| Formula | Case | Method | Remark | Result |
|---|---|---|---|---|
| perovskite BaTiO3 supercell of 8 formula units with 1 Ba replaced by Ti and another 1 Ba removed | lowest arrangement found, stress-free, space group Pm, pseudocubic axes a ≤ b ≤ c, single domain at 0 K and fixed strain | DFT-PBEsol | the same calculation in r2SCAN+rVV10 missed its lab check; the cell is polar, so this may be a frozen ferroelectric's response | average static dielectric constant 49.4; a-axis static dielectric constant 88.1; b-axis static k value 44.8; static permittivity εc 15.4 |
| TiN(001)/a-HfO2/TiN(001) MIM structure with 5.2 added oxygen atoms per nm² | O atom (bonded to 1 Ti at 1.89 Å and 2 Hf at 2.06 to 2.26 Å; 1.9 Å into the amorphous HfO2 from the electrode's outer plane) in a stack | PBEsol ΔSCF on r²SCAN geometries | atoms' shifts narrowly missed their lab check; one small model of the interface; the stack has a lower, rebuilt form; the oxide's binding energies are probably too high | O 1s core-level binding energy referenced to EF and calibrated against one experimental peak 530.18 eV |